Calculations on rhombohedral Fe6CoGe in R-3m, No. 166 with r2SCAN (remark: the crystal is unstable) yield an exothermicity of reaction with solid S of 1.16 eV per S atom. Calculations on orthorhombic MoCoP in Pnma, No. 62 with r2SCAN yield an exothermicity of reaction with solid S of 1.19 eV per S atom and a mass of S taken up in step 1 relative to initial sample mass of 17.2 %.